Simulation summary

With rev-vdW-DF2, we obtain for monoclinic NbZrSe2Te2 (P2/m) a density of states within about 0.2 eV of the Fermi level of 0.539 states/eV per atom.